Simulation summary

DFT-PBEsol predicts that a (110) film of IrW (around 8 Å thick, {100} surface in the parent cubic setting, substitutional Ni on the outermost Ir sites) has a work function of 4.3 eV.

HISS gives the (11-20) surface of PdCu (space group R-3m) (9.4 Å film) a work function of 4.7 eV.

DFT-PBEsol gives a (001) film of BaIr4In6 (about 10 Å thick (on the ordered crystal's own axes)) a work function of 4.1 eV.

GAM gives the In2Mg7(10-10) surface (space group P-31m, no. 162) (9.5 Å thick film) a work function of 3.6 eV.